Calculated properties

formula  space group  system  functional  result
BiMnAuO5  Pbam  -  r2SCAN+U  density 8.75 g/cm³; energy above competing phases 10 meV/atom
Cs4ZnSnBi2Te2  C2/m  -  Boltzmann equation in r2SCAN  share of the lattice thermal conductivity that is tunnelling between modes at 300 K by the Boltzmann equation in r2SCAN 20.21 %; ratio of the best direction's lattice thermal conductivity to the worst's at 300 K by the Boltzmann equation in r2SCAN 2.97; lattice thermal conductivity in its worst direction at 300 K by the Boltzmann equation in r2SCAN 0.22 W/(m K); mean width of the phonons, as a share of their frequency, at 300 K by the Boltzmann equation in r2SCAN 4.45 %; mean lattice thermal conductivity in r2SCAN at 300 K 0.38 W/(m K)
LiMgScWN4  Pc  -  r2SCAN  volume 12.2 Å³/atom
DyLu3Hg4  Im-3m  -  Meep, on r2SCAN  contrast of the mask's dense lines 93.9 %; mask's difference in best focus between two pitches 8.9 nm
Cu2GaRhO4  P-3m1  temperature: 300  HSE06  lattice thermal conductivity along c at 300 K by the Boltzmann equation in HSE06 47.37 W/(m K)
AgCu3O2  I4_132  temperature: 600, bands: hse06, carriers: electrons, doping: 19  AMSET without the carriers' screening of phonons (r2SCAN's bands fitted to HSE06's, with spin-orbit coupling)  mobility of electrons at 600 K by AMSET 25 cm²/(V s); mobility of electrons at 600 K by AMSET along the second-best axis 25 cm²/(V s); share of polar phonons in the pure crystal's scattering of electrons at 600 K 78 %; rate at which polar phonons scatter electrons in the pure crystal at 600 K 65.6 per ps; mobility with 10¹⁹ electrons per cm³ at 600 K by AMSET 19 cm²/(V s); conductivity with 10¹⁹ electrons per cm³ at 600 K by AMSET 30 S/cm
IST  Immm  (011) surface plane  r2SCAN+rVV10  surface energy 0.51 J/m2
nickel bromate  P2_1/c  -  r2SCAN+U  volume 13.9 Å³/atom